Simulation summary

## Mg migration along the fcc Al Σ11 (113)[1$\bar{1}$0] symmetric tilt GB
RPBE results
remark: the same calculation in r2SCAN missed its lab check
diffusion barrier of the Mg_AlV_Al pair along [1$\bar{1}$0]: 0.49 eV
diffusion barrier of the Mg_AlV_Al pair along [33$\bar{2}$]: 0.84 eV

## NiAl (nickel monoaluminide) (Pm$\bar{3}$m), vanadium diffusion by exchange with a vacancy, on Al's site, paired with a vacancy of Al
optB86b-vdW on r2SCAN geometries results
V magnetic moment at the saddle point: 0.96 μB

## H interstitial in an amorphous Sn-Zn mixed oxide (Sn:Zn = 1:1 by moles of metal), charge 0, with H bonded to Zn at 1.77 Å, and 2.24 Å from the nearest O
r2SCAN meta-GGA results
remark: a learned potential made the glass
net atomic charge of H from Bader analysis: -0.11 e

## alpha-alumina, interstitial Pt (Pt$_{\mathrm{i}}$), net spin 0 μB at charge 0 and 1 μB at charge -1, in a metastable form at charge 0
r2SCAN meta-GGA results
remark: one charge is never the lowest (negative U); one vibration describes it poorly; from an extrapolated curve; such values missed their lab check
HR factor, q = -1, starting at the q = 0 geometry: 82

## single Hf atom on freestanding 1H-WSe$_{2}$ monolayer with two adjacent Se column vacancies (four Se atoms missing)
HSE06+rVV10 on r2SCAN+rVV10 geometries results
remark: not checked against measurements; leaving the opening costs more; at its deepest site the atom has taken the place of one W, which it pushed off
through-plane migration barrier across the sheet from the deepest site: 1.36 eV

## H/Si(100)-(2×1) with H-Si-Si-H dimers, etch step (*Si)2(*SiH)Si• + BCl3(g) → (*Si)2(*SiH)SiCl + BCl2(g) (the dangling bond taking Cl from BCl3), 1.18 nm² cell
r2SCAN+rVV10 results
remark: its k-points omit Γ, so the gap may be too wide
slab HOMO energy vs. vacuum before the reaction step: -5.10 eV
pre-reaction lowest unoccupied energy level of the slab with respect to vacuum: -3.97 eV
highest occupied eigenvalue of the reacted slab, referenced to the vacuum level, with no gas-phase products present: -5.46 eV

## bare Ru(0001) surface, O atom (in C5O5W; bonded to C, and to Ru of the surface; one of 2 alike) of the adsorbed product of the step W(CO)6 → W(CO)5* + CO*, coverage 0.99 per nm²
RPBE ΔSCF on r2SCAN+rVV10 geometries results
remark: its lab check passed, but had no case like this; the product may have lower forms
O 1s binding energy (referenced to the Fermi level, calibrated to one measured line): 531.10 eV

## α-Ga$_{2}$O$_{3}$:W (R-3c) with 1.56% of Ga replaced by W (6.5 × 10^20 cm^-3), periodic array of neutral dopants, at the undoped r2SCAN lattice, no spin-orbit coupling
TASK on r2SCAN geometries results
remark: not checked against measurements
doped-to-undoped conduction band velocity ratio at the filling level for one electron per dopant, corrected for supercell band folding: 0.99
Bloch character of the unfolded conduction band at the filling level for one electron per dopant atom: 99 %
site-projected CB weight on W (at the filling level for 1 electron/dopant): 0.3 %
host CB weight on the substitution site before doping (at E$_{F}$ for one electron per dopant): 0.9 %

## SiH2Cl2 adsorbed on Si-terminated CoSi2(111) precovered with 3.4 acac per nm², 1.49 nm² cell, acac: acetylacetonate
optB88-vdW//rev-vdW-DF2 results
remark: the same calculation in rev-vdW-DF2 missed its lab check on clean surfaces; the surface itself rearranges; the layer rearranges into a lower form than its reference; an adsorbed state may be short-lived; the layer has a lower arrangement that the search missed
chemisorption or physisorption energy (negative if bound): -0.35 eV

## bare monoclinic ZrO2(-111), recoil ejection of Zr from the surface, kick along the outward normal to the Zr atom, which has 6 Zr-O bonds to the surface and lies 0.90 Å below the highest atom, 1.33 nm² cell at 0 K, one trajectory after a recoil of 18.23 eV, the departing fragment being the kicked atoms with any ligands that hung on them, less any that have broken away
r2SCAN molecular dynamics results
μ of the departing fragment within its integration spheres at 104.51 fs: 0.00 μB
μ of the departing fragment within its integration spheres at 140.74 fs: 0.00 μB
μ of the departing fragment within its integration spheres at 179.33 fs: 0.00 μB
μ of the departing fragment within its integration spheres at 222.34 fs: 0.00 μB

## P on In's site near the interface of Al2O3 on In-terminated InP(001), 3.0 Å into the InP from interface 1, the upper cation-terminated (001) face of InP against Al2O3, at a site bonded to 4 P, Fermi level at the VBM of InP, against black P and tetragonal In
HSE06 hybrid DFT results
remark: one site in one model; a hybrid's energy for a metal is a doubtful reference; not checked against measurements
ΔE$_{f}$, charge state +1: 1.87 eV

## amorphous In-Zn mixed oxide with a molar In-to-Zn ratio of 2:1, O atom (neighbours In at 2.12 Å (which has 6 O), In at 2.14 Å (3 O), Zn at 2.15 Å (4 O), In at 2.20 Å (5 O); 2.47 Å from the defect) at an O vacancy with one H 3.6 Å away (charge 0; as H on metal; the missing O was bonded to 3 In; the metals nearest to the vacant site are In at 2.0 Å, In at 2.0 Å, In at 2.7 Å, In at 3.4 Å and In at 3.5 Å)
LAK on r2SCAN geometries results
remark: a learned potential made the glass; it may ionize in a larger cell; this form is never the stable one in HSE06
l = 0 component of the spin population in the atom's PAW augmentation sphere: 0.003 electrons
p component of the local spin magnetization in the PAW sphere: 0.042 electrons

## amorphous In-Ga mixed oxide with a molar In-to-Ga ratio of 2:1, O atom (bonded to 1 In and 2 Ga; 2.99 Å from the defect) at an O vacancy (charge +2; the missing O was bonded to 2 In and 2 Ga; nearest metals In at 2.1 Å, Ga at 2.2 Å, In at 2.2 Å, Ga at 2.5 Å and Ga at 3.7 Å)
HSE06 on r2SCAN geometries results
remark: such values missed their lab check; a learned potential made the glass
nuclear quadrupole coupling constant C_Q of ¹⁷O: 4.05 MHz

## amorphous HfO$_{2}$ with a surface OH density of 6.7 nm⁻², Hf atom (in C4H13HfN2O; bonded to 2 N and O, and to 2 O of the surface) of the adsorbed product of the step O-Hf(NMe2)3* + H2O → O-Hf(NMe2)2(OH)* + HNMe2 (earlier: Hf(NMe2)4 binds at O-H and loses NMe2 as HNMe2), coverage 0.84 per nm²
r2SCAN ΔSCF on r2SCAN+rVV10 geometries results
remark: not checked against measurements; one small patch, and a learned potential made the glass; the product may have lower forms; less sure for a transition metal in a compound
ΔBE(Hf 4f7/2) vs. Hf bound to 4 N in Hf(NMe2)4(g): 0.10 eV
Hf 4f7/2 ΔBE (initial state) relative to Hf bonded to 4 N in gaseous tetrakis(dimethylamino)hafnium: 0.75 eV
hafnium 4f7/2 core-level shift, final-state component, relative to Hf bonded to 4 N in gaseous TDMAH: -0.65 eV

## Ce-substituted Pca2₁ Hf$_{0.5}$Zr$_{0.5}$O$_{2}$, 12.5% of cation sites, (111) film at +2% biaxial strain, one quasi-random Hf14Zr14Ce4O64 cell, lowest unconstrained path found for polarization reversal in 32 formula units
HSE06 on r2SCAN+rVV10 geometries results
calculated electronic band gap (at the transition state): 3.86 eV

## CH$_{3}$ on the Al-terminated (110) surface of γ-TiAl bearing 8.8 Cl atoms per nm², 1.37 nm² cell
RPBE//rev-vdW-DF2 results
remark: the same calculation in rev-vdW-DF2 missed its lab check on clean surfaces; the surface itself rearranges; the layer has a lower arrangement that the search missed; the search may have missed a lower arrangement of the layer; may include a further rebuilding of the surface; the layer is metastable
chemisorption or physisorption energy (negative if bound): -1.84 eV

## heavily bromine-doped ZnSe (F-43m, 1.4×10²¹ dopant atoms/cm³ on 6.25% of the selenium sites), periodic array of neutral dopants, at the undoped r2SCAN lattice, no spin-orbit coupling
TASK on r2SCAN geometries results
remark: the same calculation in HSE06 missed its lab check; the sampled k-points may miss some valleys
shift of the absorption edge to higher energy in the dopant-free host with the same number of extra electrons in jellium: 1.284 eV
optical effective mass for the same electron doping modelled by a uniform neutralising background instead of dopants: 0.426 m_0
unscreened ħω_p (undoped host, same electron count, jellium background): 2.11 eV

## H interstitial in an amorphous In-Sn mixed oxide (In:Sn = 5:1 by moles of metal), mean over samples, Fermi level at the conduction band minimum, against ½H2
HISS results
remark: a learned potential made the glass; the activation energy is too high, to judge by measurements on In-Ga-Zn oxides
formation plus migration energy for long-range diffusion, from the lowest-energy site, charge state +1: 0.07 eV

## hydrogen-covered 4H-SiC(0001), reaction SiH4(g) + H* → SiH3* + H2(g) (exchange with a surface group; the molecule's Si atom gives one of its own H atoms to the leaving group, and takes the surface's) at a surface Si atom, 0.98 nm² cell
rev-vdW-DF2//r2SCAN+rVV10 results
remark: not checked against measurements
reaction energy ΔE, separated reactants → separated products, at the most favorable site found: 0.11 eV

## elementary step cyclo[C(CHCH)CHCHCHCH]_ads → cyclo[C(CHC)CHCHCHCH]_ads + H_ads at the Al-terminated Ni$_{2}$Al$_{3}$(10$\bar{1}$1) surface
harmonic transition-state theory on optB88-vdW//rev-vdW-DF2 results
remark: the same calculation in rev-vdW-DF2 missed its lab check on barriers
log10(k$_{f}$/s⁻¹) at 200 °C: 4.4
log10(k$_{f}$/s⁻¹) at 300 °C: 6.0
log10(k$_{f}$/s⁻¹) at 400 °C: 7.1
log10 of the site-normalized backward rate constant in s⁻¹ at unit coverages, 300 °C: 2.6

## (Sr, Hf) co-doped layered hexagonal GaN with 4.17% Sr and 4.17% Hf on the cation sites, layers held flat, stress-free, one quasi-random Ga44Sr2Hf2N48 cell
r2SCAN+rVV10 results
ECN(N): 3.5
mean bond length of nitrogen atoms: 1.957 Å

## HF$_{2}$⁻-induced Si–N bond scission at the SiF$_{2}$-NH unit of the silicon nitride model ring SiF$_{2}$NH(SiH$_{2}$NH)$_{3}$ in water, 3 further explicit waters, etchant at 1 mol/L, an alternative to the lowest path found, associative path
ωB97M-V/SMD//B3LYP-D4 results
remark: this method missed its lab check; ωB97M-V's Si-N barriers are far below those from measured etch rates
free energy of activation ΔG$_{act}$ (25 °C, max. rise from reactants or any prior minimum): 28.4 kJ/mol

## a free-standing (001) film of 6 cation layers cut from monoclinic (P21/c) Hf0.5Zr0.5O2, Hf and Zr in alternate planes, 2×1 cell, bare, doped with 1 Ta for Hf and 1 N for O per 53 Å² cell, dopants in the outermost cation layer at the face with the lower vacuum level before doping
one-shot HSE06 on r2SCAN+rVV10 orbitals and geometries results
remark: not checked against measurements
E$_{sol}$ (monoclinic TaON consumed, monoclinic HfO$_{2}$ released): -0.122 eV per Ta

## the reactant complex of the gas-phase ligand exchange AlH(CH3)2 + SiCl(CH3)3 → AlH(CH3)Cl + Si(CH3)4, singlet
PBE0-D3(BJ)//ωB97X-D3(BJ) results
remark: not checked against measurements
relative enthalpy ΔH at 298 K (isolated reactants taken as zero): -43.3 kJ/mol